Computed values

With r²SCAN, we obtain for MgRu2Ir3 in P4/mmm a theoretical density of 15.52 g/cm³, an E_hull (compound itself excluded from the hull) of 69 meV per atom, an E_coh of 6.08 eV per atom and a density of states at the Fermi level of 0.68 per eV per atom.
Calculations on triclinic KNa3Ta4Si8O28 in P1 with r²SCAN yield a theoretical density of 3.93 g/cm³, an E_hull (compound itself excluded from the hull) of 37 meV per atom and an E_coh of 6.42 eV per atom.
Calculations on stannite Ag2CdGeSe4 with r²SCAN yield a theoretical density of 5.62 g/cm³, an E_hull (compound itself excluded from the hull) of 10 meV per atom and an E_coh of 2.97 eV per atom.
Calculations on trigonal yttrium carbide Y3C2 in P-3m1 with optB86b-vdW yield a theoretical density of 4.71 g/cm³, an E_hull (compound itself excluded from the hull) of 10 meV per atom and a density of states at the Fermi level of 0.45 per eV per atom.